harmonic transition-state theory on RPBE//rev-vdW-DF2 predicts that the reaction Si3H8* → SiH3SiH2* + SiH3* on Si-terminated NiSi2(111) precovered with 7.8 CO per nm² (1.15 nm² cell) (remark: the surface itself rearranges; the layer rearranges into a lower form than its reference; an adsorbed state may be short-lived; the layer has a lower arrangement that the search missed; counts from the reactant's rearranged layer; the top may be too high, as its layer is in a higher form than the reactant's; the layer is metastable; only an estimate, as no saddle converged; the reactant is unbound in this method, so this means little) has a log10 of the forward rate constant in s⁻¹ (200 °C) of -14.8, a log10 of the forward rate constant in s⁻¹ (300 °C) of -10.2 and a log10 of the forward rate constant in s⁻¹ (400 °C) of -7.0.

HSE06 gives an Al vacancy in the near-interface region of SiO<sub>2</sub> on polar-face Al<sub>0.25</sub>Ga<sub>0.75</sub>N (0.6 Å into the Al0.25Ga0.75N from interface 1, the metal face, (0001), of Al0.25Ga0.75N against SiO2, at a site bonded to 3 N + 1 O) (remark: one site in one model; this method missed its lab check) an effective correlation energy U (charge -2) of 0.79 eV.

r2SCAN predicts that Mg segregated at the Σ5 (210)[001] symmetric tilt grain boundary in fcc Al (areal solute density 1/0.89 nm⁻²) (remark: this method missed its lab check) has a segregation energy from a substitutional site in bulk Al (negative if bound) (most stable site) of -0.41 eV.

r2SCAN ΔSCF on r2SCAN+rVV10 geometries predicts that a surface Co atom (bonded to 9 Co, and to O of the adsorbate; 0.1 Å above the adsorbate-free surface's top heavy atom; one of 2 alike) beside intact adsorbed acetone on clean Co(0001) (adsorption density 1.19 nm⁻²) (remark: about the mean of a spin-split line) has a core-level Co 2p3/2 binding-energy shift (relative to the substrate's own line) of -0.06 eV, an initial-state part of the Co 2p3/2 shift (relative to the substrate's own line) of -0.11 eV and a final-state (screening) part of the Co 2p3/2 shift (relative to the substrate's own line) of 0.05 eV.

HSE06 predicts that C on O's site next to Zr on Ga's site in beta-Ga2O3 (C2/m) (in its lowest form at each charge) (remark: the pair may not be bound; not checked against measurements) has a lowest principal value of the elastic dipole (positive if it expands the crystal) (charge +1, Fermi level at the valence band top) of -0.5 eV, a middle principal value of the elastic dipole (positive if it expands the crystal) (charge +1, Fermi level at the valence band top) of 18.2 eV and a highest principal value of the elastic dipole (positive if it expands the crystal) (charge +1, Fermi level at the valence band top) of 18.3 eV.

HSE06 predicts that a complex of a Ga monovacancy and a N atom occupying a P lattice site in gallium phosphide (charge -2, spin 1/2, about C1 symmetry, nucleus: P with 3 Ga at 2.33 to 2.37 Å, 3.44 Å from the atom with the most spin) (remark: the isotropic part lacks core polarization) has a principal ³¹P hyperfine value (smallest in size) of 360 MHz, a principal ³¹P hyperfine value (middle in size) of 364 MHz and a principal ³¹P hyperfine value (largest in size) of 629 MHz.

optB88-vdW//rev-vdW-DF2 gives the reaction Si3H8* → SiH3SiH2SiH2* + H* on Si-terminated tetragonal MoSi2(112) precovered with 3.6 (Cp) per nm² (1.65 nm² cell) (remark: the same calculation in rev-vdW-DF2 missed its lab check on clean surfaces' barriers; the layer rearranges into a higher form than its reference, and a lower one may exist; the search may have missed a lower arrangement of the layer; the clean surface's cell may differ in width; it binds differently on the clean surface) an energy of the transition state less that on the clean surface, both relative to the gas of 0.86 eV.

r2SCAN+rVV10 predicts that the reaction O-H* + GeCl4 + NH3 → O-GeCl3* + NH3·HCl (first ligand exchange) on (101)-oriented alpha-cristobalite SiO<sub>2</sub> with a silanol number of 4.9 OH/nm2 (all single silanols) (1.63 nm² supercell) (remark: not checked against measurements) has a co-adsorption energy of both molecules before reaction (negative if bound) of -1.25 eV and a reaction energy (from the separated reactants to the adsorbed products, before desorption) of -1.76 eV.

ωB97M-V/SMD//B3LYP-D4 gives HCl-mediated Al–Sb bond scission in the AlSb model cluster AlCl2(H2O)-SbH2 in water (adduct-free direct pathway, 1 M etchant as a preformed complex, 3 added explicit waters) (remark: this method missed its lab check; includes the metal's uptake of water; the metal may hold too few waters) an electronic energy of the reactant complex relative to the separated reactants of -54.2 kJ/mol, an electronic energy of the first transition state relative to the separated reactants (H transfer) of 2.8 kJ/mol, an electronic energy of the intermediate relative to the separated reactants (with the bond whole and no new group other than water on the metal) of -122.0 kJ/mol, an electronic energy of the second transition state relative to the separated reactants (Al-Cl forms and Al-Sb breaks) of -65.0 kJ/mol and an electronic energy of the product complex relative to the separated reactants of -129.2 kJ/mol.

LC-ωPBE-D3(BJ)/SMD//B3LYP-D4 predicts that the aqueous cleavage of the Si-O bond of Si(CH3)2(OH)-OSi(OH)3 (a cluster model of a low-k organosilicate) by HF with HCl (3 further explicit waters, etchant at 1 mol/L, its parts already together, associative path) (remark: this method missed its lab check) has a Gibbs energy barrier at 25 °C (largest rise from the reactants or any minimum reached first) of 58.2 kJ/mol and a log10 of the Eyring rate per bond in s⁻¹ (25 °C, 1 mol/L of preassociated etchant) of 2.6.

r2SCAN on HSE06 geometries gives a Pt atom occupying an In lattice site in indium phosphide (charge +1, spin 1, about Cs symmetry, nucleus: P with 1 Pt at 2.32 Å and 3 In at 2.61 to 2.64 Å, 2.32 Å from the atom with the most spin) (remark: the ground state is unsure) a net spin on the atom (in its Voronoi cell) of 0.100 electrons.

rev-vdW-DF2 gives an ordered monolayer of the phosphonic acid C6H2F5O3P (R-PO(OH)2 → RPO3H* + ½ H2, R = pentafluorophenyl) on clean W(110) (3.54 molecules/nm², 2 per cell) a mean number of bonds to the surface of 3 per molecule and a mean bond length from the molecule's O to the surface's W of 2.27 Å.

DD-PBE0 predicts that the F_O defect in a-Ga-Zn-O (Ga/Zn = 1/2) (site-averaged) (remark: a learned potential made the glass; not checked against measurements) has a Fermi level, counted upwards from the conduction band minimum, at which the ion takes two electrons and parts into a neutral O vacancy and a distant ion (charge +1) of -0.26 eV.

r2SCAN predicts that an O atom (bonded to 3 In and 1 Zn; 3.46 Å from the defect) at an O vacancy (charge 0; the missing O was bonded to 1 In and 2 Zn; nearest metals In at 1.2 Å, Zn at 1.8 Å, Zn at 1.8 Å, In at 3.4 Å and Zn at 3.5 Å) in amorphous In-Zn oxide (In:Zn = 1:1) (remark: such values missed their lab check; a learned potential made the glass) has a quadrupole coupling C_Q of ¹⁷O of -2.58 MHz and a field-gradient asymmetry η of 0.75.

RPBE on rescaled rev-vdW-DF2 geometries predicts that Zr in place of one Rh atom 1.8 Å below the Rh(100) surface (remark: the same calculation in rev-vdW-DF2 missed its lab check on pure metals) has a substitution energy (Zr taken from solid Zr, Rh returned to solid Rh) of -2.43 eV and a segregation energy (from the like site 3.7 Å deep, negative if this site is favored) of -0.45 eV.

HSE06 ΔSCF on r2SCAN+rVV10 geometries predicts that a surface O atom (bonded to 3 Y, and to Zn of the adsorbate; 0.2 Å below the adsorbate-free surface's top heavy atom) beside the adsorbed product of the step O-H* + ZnEt2 → O-ZnEt* + C2H6 on hydroxylated (111) surface of bixbyite-type Y<sub>2</sub>O<sub>3</sub> with a bridging OH coverage of 3.1 nm⁻² (adsorption density 0.52 nm⁻²) (remark: its lab check passed, but had no case like this; the product may have lower forms) has a core-level O 1s binding energy (from the vacuum level of the adsorbate-free surface, calibrated to one measured line) of 533.44 eV and a core-level O 1s binding-energy shift (relative to the substrate's own line) of 0.63 eV.

DD-r2SCAN predicts that a complex of a C self-interstitial and a Sc atom occupying a Si lattice site in 4H-silicon carbide (P6<sub>3</sub>mc, No. 186) (Si_k site, net magnetic moment 0 μB when the charge is +1 and 1 μB when it is 0) has a transition level above valence band (+1/0) of 1.67 eV and a transition level below conduction band (+1/0) of 1.83 eV.

RPBE-D3//r2SCAN+rVV10 gives Ta(NMe2)5 adsorbed on Ge(100)-(2×1), with one H on each dimer atom (coverage 0.78 per nm², reacted: TaC10H31N5 (with H from the surface, on Ge)) (remark: not checked against measurements; other products may be lower) a reactive adsorption energy from the gas (negative if exothermic) of -1.15 eV.

r2SCAN molecular dynamics predicts that the recoil ejection of Mo from the surface of 1L MoS<sub>2</sub> with 2.9 O_S substitutions per nm² (Mo given 19.8 eV along the outward surface normal, 4 Mo-S and 2 Mo-O bonds to the rest of the surface, Δz = 1.66 Å below the highest atom, 1.40 nm² cell, 0 K, single run) has a force pulling the Mo back (at 8.64 fs) of 10.58 eV/Å, a force pulling the Mo back (at 18.78 fs) of 5.70 eV/Å, a force pulling the Mo back (at 28.39 fs) of 1.40 eV/Å, a force pulling the Mo back (at 40.42 fs) of 2.13 eV/Å, a force pulling the Mo back (at 53.16 fs) of 3.60 eV/Å and a force pulling the Mo back (at 64.91 fs) of 4.61 eV/Å.

ωB97M-V/SMD//B3LYP-D4 predicts that the attack of H<sub>3</sub>PO<sub>4</sub>(aq) that breaks the Si–N bond of Si(OH)<sub>3</sub>-NH<sub>2</sub> (a cluster representing silicon nitride) (6 added explicit waters, c(etchant) = 1 mol/L, along the associative path) (remark: this method missed its lab check; ωB97M-V's Si-N barriers are far below those from measured etch rates) has a Gibbs energy barrier at 25 °C (largest rise from the reactants or any minimum reached first) of 26.8 kJ/mol and a log10 of the Eyring rate per bond in s⁻¹ (25 °C, 1 mol/L of etchant) of 8.1.

PBEsol on rescaled r2SCAN geometries gives a freestanding [100]-oriented nanowire, 0.92 nm in diameter, of orthorhombic hafnium disilicide (Cmcm, No. 63) (15 atoms/cell, cell formula Hf<sub>5</sub>Si<sub>10</sub>, 300 K, I ∥ wire axis) (remark: not checked against measurements; partly reconstructed from the ideal cut; its moments gain little, and may vanish with more k-points) a ballistic conductance (Fermi level shifted by -0.2 eV) of 4.48 G₀, a ballistic conductance (Fermi level shifted by -0.1 eV) of 2.85 G₀, a ballistic conductance (Fermi level shifted by +0.1 eV) of 3.03 G₀ and a ballistic conductance (Fermi level shifted by +0.2 eV) of 2.75 G₀.

r2SCAN+rVV10//rev-vdW-DF2 predicts that CH<sub>3</sub>I* → CH<sub>3</sub>* + I* on Al/Cu-terminated η2-CuAl(001) (axes b < c < a) (remark: the same calculation in rev-vdW-DF2 missed its lab check) has an activation barrier from the adsorbed reactant of 0.51 eV and an energy of the transition state relative to the gas-phase reactant of -0.11 eV.

DD-r2SCAN gives a Ca atom occupying a La lattice site in rhombohedral perovskite LAO (net spin moment: 1 μB for charge 0, 0 μB for charge -1) a transition level above valence band (0/-1) of 0.68 eV and a transition level below conduction band (0/-1) of 5.57 eV.

HSE06 on r2SCAN+rVV10 geometries predicts that Hf<sub>0.5</sub>Zr<sub>0.5</sub>O<sub>2</sub> (monoclinic, P21/c) (in-plane cell vectors of the polar phase's (011) plane scaled by -2% biaxial strain, own orientation of lowest energy, one special quasi-random Hf<sub>16</sub>Zr<sub>16</sub>O<sub>64</sub> cell) (remark: not checked against measurements) has a highest filled level relative to the polar Pca21 film's (aligned at the anions) of -0.09 eV and a lowest empty level relative to the polar Pca21 film's (aligned at the anions) of -0.18 eV.

transition-state theory on r2SCAN+rVV10 gives a lone Au adatom at a step of Ir(100) whose edge runs along a close-packed row (remark: this method missed its lab check on barriers) a rate per path of hopping on the terrace (25 °C) of 170 s⁻¹, a rate per path of hopping on the terrace (100 °C) of 17000 s⁻¹, a rate per path of hopping on the terrace (250 °C) of 3.5e+06 s⁻¹ and a rate per path of hopping on the terrace (400 °C) of 6.5e+07 s⁻¹.

HSE06 predicts that a complex of an O self-interstitial and a La atom occupying an Al lattice site in alpha-aluminum oxide (lowest-energy configuration for each charge state) (remark: not checked against measurements) has a change in formation energy at a hydrostatic volume change of -1.5% (charge -2, Fermi level at the valence band top) of 698 meV, a change in formation energy at a hydrostatic volume change of +1.5% (charge -2, Fermi level at the valence band top) of -692 meV, a change in formation energy at -2% biaxial strain in the (001) plane (charge -2, Fermi level at the valence band top) of 1732 meV, a change in formation energy at +2% biaxial strain in the (001) plane (charge -2, Fermi level at the valence band top) of -2149 meV, a change in formation energy at -1% strain under uniaxial stress along [100] in the most favourable orientation (charge -2, Fermi level at the valence band top) of 287 meV and a change in formation energy at +1% strain under uniaxial stress along [100] in the most favourable orientation (charge -2, Fermi level at the valence band top) of -416 meV.

a mean-field microkinetic model on r2SCAN+rVV10//rev-vdW-DF2 (worse than guessing on published processes) gives thermal ALD of Mo on Mo(111) from MoO2I2, then SiH4 (doses: 10 Pa for 2 s then 100 Pa for 10 s, with 5 s purges) (remark: this model missed its lab check; a real surface may go on oxidising; no growth of Mo, with solid SiO2 favoured; that may be false, as this functional puts deposition too far uphill) a net Mo growth per cycle (100 °C) of 0.00 atoms/nm² and a net Mo growth per cycle (200 °C) of 0.00 atoms/nm².

optB88-vdW//rev-vdW-DF2 gives the reaction AlH(Cp)* → Al(Cp)* + H* on Al-terminated D023-ZrAl3(110) (remark: the same calculation in rev-vdW-DF2 missed its lab check) an activation barrier from the adsorbed reactant of 0.19 eV.

r2SCAN gives a Si atom occupying a Se lattice site in cubic ordered Mg<sub>0.125</sub>Zn<sub>0.875</sub>Se (F-43m, No. 216) (ordered-alloy host, Wyckoff position 16e, coordinated by 4 Zn atoms (mean bond length 2.47 Å)) (remark: the spin is unsure) a unpaired electrons (charge +4) of 0.0, a unpaired electrons (charge +2) of 0.0, a unpaired electrons (charge 0) of 2, a unpaired electrons (charge -1) of 1, a unpaired electrons (charge -2) of 0.0 and a local moment on the Si atom (charge 0, in its PAW sphere) of 0.35 μB.

r2SCAN gives Zn2SnO4 (P4122) with Sb on 3.12% of the Zn sites (7.7×10²⁰ cm⁻³) (periodic array of neutral dopants, site beside 4 O, at the undoped r2SCAN lattice, site symmetry 2, no spin-orbit coupling) (remark: not checked against measurements; one dopant per cell can't show mixed charge states) a number of free electrons per dopant of 1.

r2SCAN on a learned potential's geometries predicts that a single C atom inserted into amorphous Al<sub>60</sub>Ti<sub>40</sub> (average over simulation cells) (remark: a learned potential made the glass) has a mean hop length along the easiest endless path of 1.6 Å.

DD-RSH-CAM predicts that a Se atom occupying an O lattice site in normal spinel magnesium aluminate (remark: a charge may not be stable) has an emission width at 300 K (electron capture at charge +1) of 0.78 eV.